Simulation summary

compound, case, method, remark, calculated mean energy of the Sb s level in the gap (above the valence band edge) [eV], calculated bottom of the Sb s level in the gap (above the valence band edge) [eV], calculated top of the Sb s level in the gap (above the valence band edge) [eV], filling of the Sb s level in the gap [%], share on Sb of the Sb s level in the gap [%]
InGaZnO4 in the R3m structure with 11.1% Sb occupancy of the In positions (dopant density 1.4×10²¹ cm⁻³), "crystal with Ga and Zn in separate layers, periodic array of neutral dopants, at the undoped r2SCAN lattice, no spin-orbit coupling", LAK on r2SCAN geometries, not checked against measurements, 1.64, 1.36, 1.73, 100, 32